First-principles data

silicon (100) surface in the 2×1 reconstruction with one fluorine atom at each end of every dimer, etch step (*Si)2(*SiF)SiF + H2O(g) → (*Si)2(*SiF)Si(OH) + HF(g) (H2O replacing F), 1.18 nm² supercell by r²SCAN+rVV10 → ZPE correction to the activation energy from the adsorbed state -0.06 eV, ΔZPE (separated reactants → TS) 0.02 eV, ΔE_ZPE of adsorption into the pre-reaction state 0.07 eV, zero-point vibrational energy (ZPVE) correction to the reaction energy, with reactants and products at infinite separation -0.03 eV